DFT results

Formula	Space group	Method	Remark	Mixing enthalpy with respect to Cmcm LaGa and Cmcm LaAl [meV/atom]
monoclinic ordered LaAl0.75Ga0.25	Cm, #8	DFT (PBEsol)	doubtful: the cell and its end members may not have kept one structure	-1.592